First-principles data

transition-state theory with Eckart tunneling on CCSD(T)//ωB97X-D3(BJ) gives the oxidative addition IrCl3(g) + CH3OH(g) → IrH(CH3O)Cl3(g) (remark: the same calculation in ωB97M-V missed its lab check on rates; may be far slower at low pressure; the pair may be trapped as a complex; strong spin-orbit coupling is left out; its basis overbinds saddles with such heavy atoms, so the barrier is probably too low) a log10 rate constant (cm3 molecule-1 s-1, 100 °C, high-P limit) of -20.8, a log10 rate constant (cm3 molecule-1 s-1, 200 °C, high-P limit) of -19.6, a log10 rate constant (cm3 molecule-1 s-1, 300 °C, high-P limit) of -18.6 and a log10 rate constant (cm3 molecule-1 s-1, 400 °C, high-P limit) of -17.9.
transition-state theory with Eckart tunneling on ωB97M-V//ωB97X-D3(BJ) gives the gas-phase formation of MoH2(O)2 and SiH3I from MoH(O)2I and SiH4 via ligand exchange (remark: not checked against measurements) a log10 rate constant (cm3 molecule-1 s-1, 100 °C, high-P limit) of -25.4, a log10 rate constant (cm3 molecule-1 s-1, 200 °C, high-P limit) of -22.8, a log10 rate constant (cm3 molecule-1 s-1, 300 °C, high-P limit) of -21.2 and a log10 rate constant (cm3 molecule-1 s-1, 400 °C, high-P limit) of -19.9.
transition-state theory with Eckart tunneling on PBE0-D3(BJ)//ωB97X-D3(BJ) (ωB97X-V for some structures) gives the gas-phase ligand exchange W((CH3)3CN)2(N(CH3)2)2 + AlH3 → WH((CH3)3CN)2(N(CH3)2) + AlH2(N(CH3)2) (remark: not checked against measurements; in ωB97M-V at 300 °C it's limited by collisions, so only an upper bound; overstated, as the saddle lies below the reactants; the pair may be trapped as a complex) a log10 rate constant (cm3 molecule-1 s-1, 100 °C, high-P limit) of -9.4, a log10 rate constant (cm3 molecule-1 s-1, 200 °C, high-P limit) of -9.3, a log10 rate constant (cm3 molecule-1 s-1, 300 °C, high-P limit) of -9.3 and a log10 rate constant (cm3 molecule-1 s-1, 400 °C, high-P limit) of -9.3.
transition-state theory with Eckart tunneling on r²SCAN-D4//ωB97X-D3(BJ) gives the gas-phase ligand exchange Ni(dmap)2 + Si2H6 → NiH(dmap) + CH3N(CH3)CH2CH(CH3)OSiH2SiH3 (dmap: 1-dimethylamino-2-propoxide) (remark: not checked against measurements; needs a change of spin, so may be far slower; a path in another spin may be far faster) a log10 of the triplet-channel high-pressure limiting rate coefficient in cm³ molecule⁻¹ s⁻¹ at 100 °C of -20.3, a log10 of the triplet-channel high-pressure limiting rate coefficient in cm³ molecule⁻¹ s⁻¹ at 200 °C of -17.6, a log10 of the triplet-channel high-pressure limiting rate coefficient in cm³ molecule⁻¹ s⁻¹ at 300 °C of -16.8 and a log10 of the triplet-channel high-pressure limiting rate coefficient in cm³ molecule⁻¹ s⁻¹ at 400 °C of -16.4.
transition-state theory with Eckart tunneling on ωB97M-V//ωB97X-D3(BJ) gives the gas-phase reaction Hf(CH3)2Cp2 + SiH(NH2)3 → HfH(CH3)2Cp + Si(NH2)3(cyclo[CHCHCHCHCH]) (second reactant: a molecular model of a hydride on nitride; surface modeled: silicon nitride) (remark: not checked against measurements; another of the model's groups binds in the highest saddle, which may lie too low) a log10 rate constant (cm3 molecule-1 s-1, 100 °C, high-P limit) of -37.2, a log10 rate constant (cm3 molecule-1 s-1, 200 °C, high-P limit) of -32.9, a log10 rate constant (cm3 molecule-1 s-1, 300 °C, high-P limit) of -30.1 and a log10 rate constant (cm3 molecule-1 s-1, 400 °C, high-P limit) of -28.1.
transition-state theory with Eckart tunneling on PBE0-D3(BJ)//ωB97X-D3(BJ) gives the gas-phase protolysis Pt(MeCp)(CH3)3 + HBr → Pt(CH3)3Br + MeCpH (MeCpH: 1-methylcyclopentadiene) (remark: the same calculation in ωB97M-V missed its lab check on rates) a log10 rate constant (cm3 molecule-1 s-1, 100 °C, high-P limit) of -22.3, a log10 rate constant (cm3 molecule-1 s-1, 200 °C, high-P limit) of -20.5, a log10 rate constant (cm3 molecule-1 s-1, 300 °C, high-P limit) of -19.3 and a log10 rate constant (cm3 molecule-1 s-1, 400 °C, high-P limit) of -18.4.
transition-state theory with Eckart tunneling on PW6B95-D3(BJ)//ωB97X-D3(BJ) gives the homogeneous gas-phase protolytic reaction between ZrCl4 and PH3 producing Zr(PH2)Cl3 and HCl (remark: the same calculation in ωB97M-V missed its lab check on rates) a log10 rate constant (cm3 molecule-1 s-1, 100 °C, high-P limit) of -32.9, a log10 rate constant (cm3 molecule-1 s-1, 200 °C, high-P limit) of -28.5, a log10 rate constant (cm3 molecule-1 s-1, 300 °C, high-P limit) of -25.7 and a log10 rate constant (cm3 molecule-1 s-1, 400 °C, high-P limit) of -23.6.
transition-state theory with Eckart tunneling on PW6B95-D3(BJ)//ωB97X-D3(BJ) gives the gas-phase protolysis Hf(N(CH3)2)3Cp + HI → Hf(N(CH3)2)3I + CpH (remark: the same calculation in ωB97M-V missed its lab check on rates; a far lower saddle may exist) a log10 rate constant (cm3 molecule-1 s-1, 100 °C, high-P limit) of -29.6, a log10 rate constant (cm3 molecule-1 s-1, 200 °C, high-P limit) of -26.3, a log10 rate constant (cm3 molecule-1 s-1, 300 °C, high-P limit) of -24.1 and a log10 rate constant (cm3 molecule-1 s-1, 400 °C, high-P limit) of -22.6.
transition-state theory with Eckart tunneling on r²SCAN-D4//ωB97X-D3(BJ) predicts that the gas-phase protolysis Pt(CH3)2CpF + HF → Pt(CH3)CpF2 + CH4 (remark: the same calculation in ωB97M-V missed its lab check on rates; part of the path wasn't followed, so the barrier may be higher) has a log10 rate constant (cm3 molecule-1 s-1, 100 °C, high-P limit) of -30.3, a log10 rate constant (cm3 molecule-1 s-1, 200 °C, high-P limit) of -26.6, a log10 rate constant (cm3 molecule-1 s-1, 300 °C, high-P limit) of -24.2 and a log10 rate constant (cm3 molecule-1 s-1, 400 °C, high-P limit) of -22.4.
transition-state theory with Eckart tunneling on r²SCAN-D4//ωB97X-D3(BJ) gives the gas-phase protolysis BBr(NH2)2 + NH3 → B(NH2)3 + HBr (remark: the same calculation in ωB97M-V missed its lab check on rates) a log10 rate constant (cm3 molecule-1 s-1, 100 °C, high-P limit) of -15.6, a log10 rate constant (cm3 molecule-1 s-1, 200 °C, high-P limit) of -15.1, a log10 rate constant (cm3 molecule-1 s-1, 300 °C, high-P limit) of -14.8 and a log10 rate constant (cm3 molecule-1 s-1, 400 °C, high-P limit) of -14.6.
transition-state theory with Eckart tunneling on PW6B95-D3(BJ)//ωB97X-D3(BJ) predicts that the gas-phase ligand exchange Co(acac)2 + AlH(CH3)2 → CoH(acac) + Al(acac)(CH3)2 (acac: acetylacetonate) (remark: not checked against measurements; in ωB97M-V at 300 °C it's limited by collisions, so only an upper bound; overstated, as the saddle lies below the reactants) has a log10 rate constant (cm3 molecule-1 s-1, 100 °C, high-P limit) of -9.5, a log10 rate constant (cm3 molecule-1 s-1, 200 °C, high-P limit) of -9.4, a log10 rate constant (cm3 molecule-1 s-1, 300 °C, high-P limit) of -9.4 and a log10 rate constant (cm3 molecule-1 s-1, 400 °C, high-P limit) of -9.5.
transition-state theory with Eckart tunneling on r²SCAN-D4//ωB97X-D3(BJ) gives the gas-phase ligand exchange WO2Cl2 + SiF4 → WO2ClF + SiClF3 (remark: not checked against measurements) a log10 rate constant (cm3 molecule-1 s-1, 100 °C, high-P limit) of -28.8, a log10 rate constant (cm3 molecule-1 s-1, 200 °C, high-P limit) of -25.8, a log10 rate constant (cm3 molecule-1 s-1, 300 °C, high-P limit) of -23.8 and a log10 rate constant (cm3 molecule-1 s-1, 400 °C, high-P limit) of -22.4.
transition-state theory with Eckart tunneling on r²SCAN-D4//ωB97X-D3(BJ) gives the oxidative addition RhH(CO)3(g) + HF(g) → RhH2F(CO)3(g) (remark: the same calculation in ωB97M-V missed its lab check on rates; may be far slower at low pressure) a log10 rate constant (cm3 molecule-1 s-1, 100 °C, high-P limit) of -28.4, a log10 rate constant (cm3 molecule-1 s-1, 200 °C, high-P limit) of -25.2, a log10 rate constant (cm3 molecule-1 s-1, 300 °C, high-P limit) of -23.1 and a log10 rate constant (cm3 molecule-1 s-1, 400 °C, high-P limit) of -21.5.
transition-state theory with Eckart tunneling on r²SCAN-D4//ωB97X-D3(BJ) gives MoO2Cl2 + GeH3 → MoO2Cl + GeH3Cl (abstraction, gas phase) (remark: not checked against measurements; part of the path wasn't followed, so the barrier may be higher; overstated, as the saddle lies below the reactants) a log10 rate constant (cm3 molecule-1 s-1, 100 °C, high-P limit) of -13.4, a log10 rate constant (cm3 molecule-1 s-1, 200 °C, high-P limit) of -13.4, a log10 rate constant (cm3 molecule-1 s-1, 300 °C, high-P limit) of -13.5 and a log10 rate constant (cm3 molecule-1 s-1, 400 °C, high-P limit) of -13.5.
transition-state theory with Eckart tunneling on PW6B95-D3(BJ)//ωB97X-D3(BJ) predicts that the homogeneous gas-phase protolytic reaction between ReCl5 and N2H4 producing Re(NH2NH)Cl4 and HCl (remark: the same calculation in ωB97M-V missed its lab check on rates; overstated, as the saddle lies below the reactants; strong spin-orbit coupling is left out) has a log10 rate constant (cm3 molecule-1 s-1, 100 °C, high-P limit) of -9.7, a log10 rate constant (cm3 molecule-1 s-1, 200 °C, high-P limit) of -10.5, a log10 rate constant (cm3 molecule-1 s-1, 300 °C, high-P limit) of -11.2 and a log10 rate constant (cm3 molecule-1 s-1, 400 °C, high-P limit) of -11.6.
transition-state theory with Eckart tunneling on CCSD(T)//ωB97X-D3(BJ) gives the gas-phase oxidative addition RhCp + H2S → RhHCp(SH) (remark: the same calculation in ωB97M-V missed its lab check on rates; in ωB97M-V at 300 °C it's limited by collisions, so only an upper bound; part of the path wasn't followed, so the barrier may be higher; needs a change of spin, so may be far slower; overstated, as the saddle lies below the reactants; may be far slower at low pressure; its basis overbinds saddles with such heavy atoms, so the barrier is probably too low) a log10 of the triplet-channel high-pressure limiting rate coefficient in cm³ molecule⁻¹ s⁻¹ at 100 °C of -9.4, a log10 of the triplet-channel high-pressure limiting rate coefficient in cm³ molecule⁻¹ s⁻¹ at 200 °C of -9.3, a log10 of the triplet-channel high-pressure limiting rate coefficient in cm³ molecule⁻¹ s⁻¹ at 300 °C of -9.3 and a log10 of the triplet-channel high-pressure limiting rate coefficient in cm³ molecule⁻¹ s⁻¹ at 400 °C of -9.3.
transition-state theory with Eckart tunneling on PBE0-D3(BJ)//ωB97X-D3(BJ) predicts that the gas-phase addition OsO4 + HI → OsO3(OH)I (remark: not checked against measurements; may be far slower at low pressure) has a log10 rate constant (cm3 molecule-1 s-1, 100 °C, high-P limit) of -22.3, a log10 rate constant (cm3 molecule-1 s-1, 200 °C, high-P limit) of -20.2, a log10 rate constant (cm3 molecule-1 s-1, 300 °C, high-P limit) of -18.9 and a log10 rate constant (cm3 molecule-1 s-1, 400 °C, high-P limit) of -17.9.
transition-state theory with Eckart tunneling on PBE0-D3(BJ)//ωB97X-D3(BJ) predicts that the gas-phase protolysis MoHCp(CO)3 + HCOOH → MoH(HCOO)(CO)3 + CpH (remark: the same calculation in ωB97M-V missed its lab check on rates) has a log10 rate constant (cm3 molecule-1 s-1, 100 °C, high-P limit) of -37.5, a log10 rate constant (cm3 molecule-1 s-1, 200 °C, high-P limit) of -32.8, a log10 rate constant (cm3 molecule-1 s-1, 300 °C, high-P limit) of -29.6 and a log10 rate constant (cm3 molecule-1 s-1, 400 °C, high-P limit) of -27.4.
transition-state theory with Eckart tunneling on r²SCAN-D4//ωB97X-D3(BJ) gives the gas-phase ligand exchange Nb(CH3O)5 + SiH3N(CH3)2 → Nb(N(CH3)2)(CH3O)4 + SiH3OCH3 (remark: not checked against measurements; overstated, as the saddle lies below the reactants) a log10 rate constant (cm3 molecule-1 s-1, 100 °C, high-P limit) of -16.9, a log10 rate constant (cm3 molecule-1 s-1, 200 °C, high-P limit) of -16.8, a log10 rate constant (cm3 molecule-1 s-1, 300 °C, high-P limit) of -16.8 and a log10 rate constant (cm3 molecule-1 s-1, 400 °C, high-P limit) of -16.7.
transition-state theory with Eckart tunneling on ωB97M-V//ωB97X-D3(BJ) gives the oxidative addition Pt(CH3)2(g) + H2S(g) → PtH(CH3)2(SH)(g) (remark: this method missed its lab check on rates; overstated, as the saddle lies below the reactants; may be far slower at low pressure) a log10 rate constant (cm3 molecule-1 s-1, 100 °C, high-P limit) of -9.5, a log10 rate constant (cm3 molecule-1 s-1, 200 °C, high-P limit) of -10.0, a log10 rate constant (cm3 molecule-1 s-1, 300 °C, high-P limit) of -10.5 and a log10 rate constant (cm3 molecule-1 s-1, 400 °C, high-P limit) of -10.8.